First-principles data

Q: What does r²SCAN+rVV10 give for the MeCpPtMe3 + clean Ta(110) adsorption system (not dissociated, surface concentration 0.81E14 cm-2) (remark: partly dissociated, with a bond stretched by over 18%; at best metastable, as a reacted form is lower in r2SCAN+rVV10)?
A: The d$_{min}$(Pt_ads-Ta_surf) is 2.68 Å, the d$_{min}$(C_ads-Ta_surf) is 2.43 Å, the d$_{min}$(H_ads-Ta_surf) is 1.99 Å, the largest Pt-C bond length change upon adsorption is 1.394 Å, the largest C-H bond length change upon adsorption is 0.104 Å and the largest Δr(C–C) upon adsorption is -0.034 Å.